Formula  Space group  Case  Theory  Remark  Result  expt.
Ta2N  P-31m  -  DFT (r2SCAN)  -  modulus of rigidity (G) 163 GPa; Young's modulus 414 GPa  Ta2N (P63/mmc): Young's modulus = 400 GPa (film, vacuum annealed at 600 C, on sapphire, nanoindentation)
ZnBe3Se4  P-43m  -  hybrid DFT (HSE06)  -  theoretical band-gap energy 3.56 eV  -
In3CuZr5  P-62m  NSP calculation  DFT (r2SCAN)  -  density 7.44 g/cm3; crystal binding energy relative to isolated atoms 4.73 eV per atom; D(E_F) 0.956 per eV per atom  -
ThCu2Na2Se4  C2/m  -  hybrid DFT (HSE06)  -  theoretical band-gap energy 1.49 eV  -
AlFe14Mn (0 2 1)  Cmmm  -  DFT (r2SCAN)  -  specific surface energy 2.31 J/m²  -
magnesium thioaluminate  R-3m  -  DFT (r2SCAN)  -  modulus of rigidity (G) 19 GPa; Young's modulus 47 GPa  -
Ba2MgGe2O7  P-421m  -  DFT (r2SCAN)  -  hydrogenic donor binding energy 120.0 meV; hydrogenic donor radius 7.5 angstrom; static relative permittivity ε_r screening a point charge 8.5  -
ordered Mn3Ge0.5Si0.5  C2/m  -  DFT (r2SCAN)  the magnetic order is undecided  net spin moment 0.00 μB per atom  -
CuRb3Se2  R-3c  -  r2SCAN+rVV10  -  theoretical band-gap energy 2.08 eV  -
Sn3PdK (0 0 1)  I4mm  -  RPBE  on the Pd side of (001), C next to Pd, O to Pd and Sn  DFT-RPBE CO2 dissociation barrier starting from the gas-phase molecule 2.106 eV; E_ads(dissociated CO2, adjacent fragments, RPBE) 1.33 eV; E_TS for CO2 dissociation in RPBE 2.11 eV  -
YGe2  Cmmm  -  DFT-PBEsol  -  density 6.29 g/cm3; energy relative to the most stable decomposition products 57 meV atom⁻¹; D(E_F) 0.26 per eV per atom  -
Ti4BN2 (0 0 1)  C2/m  -  DFT (r2SCAN)  -  specific surface energy 2.24 J/m²  -